Computed values

SrCo2V2O8 (I41cd) | r²SCAN+U | B/G ratio: 2.07 | vl: 5.82 km/s | speed of sound (transverse waves): 3.15 km/s | mean sound velocity vm: 3.52 km/s | Debye temperature (ΘD): 455 K | κ_min: 1.3 W m-1 K-1